Simulation summary

[the RPA on formation and cohesion (on r2SCAN's orbitals)] AlTi4N3 MAX phase (remark: from hcp Ti): formation energy by the RPA = -1.50 eV per atom
[r2SCAN+rVV10] Ta3Nb (space group No. 123): density = 14.77 g/cm³, energy above competing phases = 5 meV/atom, cohesive energy = 7.95 eV/atom, states at Fermi level = 1.26 per eV per atom
[r2SCAN with HSE06 band edges] Yb3Ge5 contact on AlSb (001) (remark: this method failed a lab check: a barrier's change between two contacts on one III–V crystal; this method failed a lab check: a barrier's change between two nitrides or other such compounds on Si or Ge): electron barrier = 0.837 eV, hole barrier = 0.734 eV
[r2SCAN+rVV10 with HSE06 band edges] film of Ag (111) (Fm-3m) on Mg4Nb2O9 (0001) (P-3c1) (remark: this method failed a lab check: a barrier's change between two metals on one substrate): electron barrier = 2.07 eV, hole barrier = 3.18 eV
[HSE06 with r2SCAN's spin-orbit shift] monolayer MoTe2 stacked on monolayer PtTe2: calculated lower sheet's gap = 0.646 eV, calculated upper sheet's gap = 1.37 eV
[r2SCAN+rVV10] MnIr (110) (P4/mmm) deposited on Bi2S3 (100) (Pnma) (remark: this method failed a lab check: work of separation): work of separation = 2.16 J/m²
[r2SCAN+rVV10] Ga3AlN4 (space group No. 6): volume = 11 Å³ per atom
[r2SCAN+rVV10] C2/m Ni3Sn4(001) on P63/mmc TaS2(0001): work of separation = 1.28 J/m², shortest distance across = 2.20 Å, contact potential = -1.70 eV
[r2SCAN] CoSi contact on CdTe (001): interface energy = 1.82 J/m²
[r2SCAN] HfSiO4–Sb3Ti interface (remark: a learned potential made the glass; this method failed a lab check: effective work function on HfO₂): effective work function = 4.61 eV
[r2SCAN+rVV10] BaNb7O9 (001) (P4/mmm) deposited on MgAu (110) (Pm-3m): work of separation = 1.13 J/m², shortest distance across = 2.11 Å, contact potential = -1.07 eV
[r2SCAN+rVV10] Mo(110) on Ta2O5(110) (B-type pentoxide structure) (remark: this method failed a lab check: a work of adhesion's change between two substrates): work of separation = 1.69 J/m², work of adhesion (at most twice the metal's surface energy) = 1.69 J/m², contact angle = 120 degrees
[r2SCAN+rVV10 with HSE06 band edges] WSe2 (0001) (P63/mmc)/SrHBr (001) (P4/nmm): valence offset (film less substrate) = 1.72 eV, conduction offset (film less substrate) = -1.64 eV
[r2SCAN+rVV10] NiSb2 (010) (Pnnm) deposited on Ag2ZnSiS4 (010) (Pc) (remark: this method failed a lab check: work of separation): work of separation = 0.508 J/m²
[r2SCAN] Hf2Si on Si(110): interface energy = 1.07 J/m²
[r2SCAN+rVV10] Cmcm TaB(111) on P63/mcm Ti5Si3(10-11): work of separation = 4.59 J/m², shortest distance across = 2.15 Å, contact potential = 0.846 eV